Calculated properties

compound; system; method; remark; shortest bond length Mo-O [Å]; longest bond length Mo-O [Å]; shortest bond length Mo-Mo [Å]; longest bond length Mo-Mo [Å]; bond length Mo-I (to the adsorbate) [Å]
Mo(110) surface with a 1/2 ML (2×1) oxygen overlayer in threefold sites; "surface Mo atom (bonded to 2 O and 10 Mo, and to I of the adsorbate; 1.0 Å below the adsorbate-free surface's top heavy atom; one of 2 alike) beside reacted SiH2I2 (split into SiH2 (on O) and 2 × I (on Mo)), coverage = 0.89/nm2"; r2SCAN+rVV10; other products may be lower; 2.04; 2.34; 2.68; 3.20; 2.86